Calculated properties

Bi2Sb2Se3Te3 [Pm] by PBEsol+D3 -> volume 29.7 Å³ per atom
(11-20) Au2Sr surface [P6/mmm], 4.8 Å film by WC (remark: doubtful: it includes the strain energy of another functional's geometry) -> surface energy 1.09 J/m²
MgZn2O3 [P3m1], neutral Mg vacancy (site 2 of 2), 36-atom cell, from the pure elements by PBEsol -> defect formation energy 8.47 eV
Ni5PtFeMn [P4/mmm] by MACE-MPA-0 (machine-learned potential) -> energy of formation -0.14 eV per atom